Calculated properties

With r²SCAN and HSE06, we obtain for Ba2CaCu2HgO6 (P4/mmm) a frequency of the highest polar LO mode of 671 1/cm.

Calculations on epsilon-Tm2S3 with DFT (r2SCAN) yield a frequency of the highest polar LO mode of 340 1/cm.

Calculations on AlAgS2 (P3m1, No. 156) with DFT (r2SCAN) yield a frequency of the highest polar LO mode of 482 1/cm.

With r²SCAN+U and HSE06, we obtain for NiCO4 (P2_1, No. 4) a frequency of the highest polar LO mode of 1645 1/cm.

With r²SCAN+rVV10 and HSE06, we obtain for C4H6CuO5 (Pmn2_1, No. 31) a frequency of the highest polar LO mode of 3613 1/cm.

With DFT (r2SCAN), we obtain for B4C (Cm) a frequency of the highest polar LO mode of 1651 1/cm.

With r²SCAN+rVV10 and HSE06, we obtain for C12H8Cl2MnN4 (P2_1/c, No. 14) a frequency of the highest polar LO mode of 3218 1/cm.

With r²SCAN and r²SCAN+rVV10, we obtain for ordered BaSe0.25S0.75 (Cmmm, No. 65) a frequency of the highest polar LO mode of 246 1/cm.

With r²SCAN+U and HSE06, we obtain for HfMnO3 (R-3, No. 148) a frequency of the highest polar LO mode of 677 1/cm.

With DFT (r2SCAN), we obtain for Y5La3O12 (P1, No. 1) a frequency of the highest polar LO mode of 590 1/cm.

With r²SCAN and r²SCAN+rVV10, we obtain for ordered Mg0.5Cd0.5Te (P-4m2, No. 115) a frequency of the highest polar LO mode of 284 1/cm.

With DFT (r2SCAN), we obtain for BaSc2O7B2 (R32, No. 155) a frequency of the highest polar LO mode of 1357 1/cm.

With r²SCAN+U and PBEsol+U, we obtain for Rb2Pd3US6 (Fmmm) a frequency of the highest polar LO mode of 348 1/cm.

Calculations on inverse weberite MnFeF5·2H2O with r²SCAN+U and HSE06 yield a frequency of the highest polar LO mode of 3679 1/cm.

Calculations on cubic W2ZrO8 (P2_13, No. 198) with DFT (r2SCAN) yield a frequency of the highest polar LO mode of 1036 1/cm.

With r²SCAN and r²SCAN+rVV10, we obtain for vacancy-ordered double perovskite Cs2PtCl6 (Fm-3m) a frequency of the highest polar LO mode of 330 1/cm.

Calculations on Fe2SiO4 (Pnma, No. 62) with r²SCAN+U and HSE06 yield a frequency of the highest polar LO mode of 1020 1/cm.

With PBEsol+U, we obtain for TaCrPtO6 (P4_2nm, No. 102) a frequency of the highest polar LO mode of 819 1/cm.

With DFT (r2SCAN), we obtain for CsSiB3O7 (Pna21) a frequency of the highest polar LO mode of 1548 1/cm.

Calculations on HfTaP3O12 (R3c, No. 161) with DFT (r2SCAN) yield a frequency of the highest polar LO mode of 1273 1/cm.

With r²SCAN and r²SCAN+rVV10, we obtain for CuYSrTe2Se (Cmcm, No. 63) a frequency of the highest polar LO mode of 214 1/cm.

With DFT (r2SCAN), we obtain for Cu3La3Sb4 (I-43d, No. 220) a frequency of the highest polar LO mode of 170 1/cm.

With DFT (r2SCAN), we obtain for HfBa4O6 (R-3c, No. 167) a frequency of the highest polar LO mode of 506 1/cm.

Calculations on EuSeO3Cl (Pnma, No. 62) with r²SCAN and HSE06 yield a frequency of the highest polar LO mode of 891 1/cm.